alpha-alumina, substitutional lanthanum on the aluminum site neighboring substitutional zirconium on the aluminum site (LaAl–ZrAl), charge +2, spin 1/2, about C1 symmetry, nucleus: O with 3 Al at 1.87 to 1.94 Å, 1 O at 2.09 Å and 1 La at 2.21 Å, 2.09 Å from the atom with the most spin / DD-PBE0 on HSE06 geometries / isotropic ¹⁷O hyperfine coupling a -82.7 MHz / axial ¹⁷O hyperfine coupling b (A∥ = a + 2b) -63.1 MHz / quadrupole coupling eQVzz/h of ¹⁷O -5.59 MHz / net spin on the atom (in its Voronoi cell) 0.364 electrons
HfO2 [Pca21], Ti on Hf's site next to Zr on Hf's site, charge +1, spin 1/2, about C1 symmetry, nucleus: O with 2 Hf at 2.14 to 2.26 Å, 1 Ti at 2.15 Å and 1 O at 2.30 Å, with the most spin / DD-PBE0 on HSE06 geometries (remark: a lower, rearranged state exists; the electron may be partly the host's own) / isotropic ¹⁷O hyperfine coupling a -53.2 MHz / axial ¹⁷O hyperfine coupling b (A∥ = a + 2b) -95.8 MHz / quadrupole coupling eQVzz/h of ¹⁷O -9.50 MHz / net spin on the atom (in its Voronoi cell) 0.614 electrons
HfZrO4 [Pc], Ga on Hf's site next to W on Hf's site, polar orthorhombic phase, Hf and Zr in alternate (001) planes, charge -1, spin 1, about C1 symmetry, nucleus: O with 1 W at 2.05 Å, 1 Hf at 2.11 Å and 1 Zr at 2.15 Å, 2.05 Å from the atom with the most spin / PBEsol on HSE06 geometries / isotropic ¹⁷O hyperfine coupling a 3.13 MHz / axial ¹⁷O hyperfine coupling b (A∥ = a + 2b) 2.08 MHz / quadrupole coupling eQVzz/h of ¹⁷O 2.37 MHz / net spin on the atom (in its Voronoi cell) 0.083 electrons
HfSiO4 [I41/amd], N on O's site next to Si on Hf's site, charge 0, spin 1/2, about Cs symmetry, nucleus: O with 1 Si at 1.63 Å and 2 Hf at 2.12 to 2.28 Å, 2.92 Å from the atom with the most spin, mean of 2 alike / r²SCAN on HSE06 geometries (remark: in a test radical the isotropic part was over 25% off the all-electron value) / isotropic ¹⁷O hyperfine coupling a -1.27 MHz / axial ¹⁷O hyperfine coupling b (A∥ = a + 2b) -2.23 MHz
monoclinic ZrO2 [P21/c], Cr on Zr's site, charge +1, spin 1/2, about C1 symmetry, nucleus: O with 1 Cr at 2.04 Å and 3 Zr at 2.19 to 2.34 Å, 2.04 Å from the atom with the most spin / HSE06 / isotropic ¹⁷O hyperfine coupling a 1.25 MHz / axial ¹⁷O hyperfine coupling b (A∥ = a + 2b) 4.20 MHz / quadrupole coupling eQVzz/h of ¹⁷O -2.99 MHz / field-gradient asymmetry η 0.27 / net spin on the atom (in its Voronoi cell) -0.004 electrons / net p spin on the atom (in its PAW sphere) -0.009 electrons
zinc oxide (ZnO), substitutional lithium on the zinc site neighboring an oxygen-site vacancy (LiZn–VO), charge 0, spin 1/2, about Cs symmetry, nucleus: O with 4 Zn at 1.94 to 2.00 Å, 3.22 Å from the atom with the most spin, mean of 2 alike / HSE06 (remark: this charge is never the stable one) / isotropic ¹⁷O hyperfine coupling a -24.9 MHz / axial ¹⁷O hyperfine coupling b (A∥ = a + 2b) -5.01 MHz / quadrupole coupling eQVzz/h of ¹⁷O -0.79 MHz / field-gradient asymmetry η 0.15 / net spin on the atom (in its Voronoi cell) 0.032 electrons / net s spin on the atom (in its PAW sphere) 0.003 electrons